First-principles data

compound, symmetry, theory, cell volume per atom [Å3/atom]
Mg3S7SeZn5, "P3m1, no. 156", DFT-PBEsol, 20.8
Ge2Si2WZr3, "Pm, no. 6", SevenNet-0 (machine-learned potential), 17.4